crystal & symmetry & case & method & remark & defect formation enthalpy with the Fermi energy at midgap [eV] \\
\hline
ZnAs2O4 & P21/c & selenium atom occupying an arsenic lattice site, Wyckoff 4e, fractional coordinates (0.49, 0.72, 0.91), defect formation energy minimized over allowed chemical potentials & r2SCAN+rVV10 with HSE06 band edges & further charges may be stable & 1.92 \\
SrNH & Pnma & O on N's site, in the growth that favours it most & r2SCAN with HSE06 band edges & - & 1.14 \\